Compound; Space group; Case; Method; Remark; Result
DyMnSi; Pnma; -; r2SCAN meta-GGA; 4f moments left out; net magnetic moment μ 0.00 μ_B/atom
CePt2Be2N; I4/mmm; (101) slab; DFT (PBEsol); -; surface formation energy 1.86 J/m²
Ni2N (dinickel nitride); P4/mmm; (110) slab; r2SCAN meta-GGA; -; H2O adsorption energy ΔE_ads in the molecular state from r2SCAN -0.57 eV
PtSnSe; P213; element: Sn; r2SCAN+rVV10, calibrated; -; δ_IS(¹¹⁹Sn) 1.97 mm/s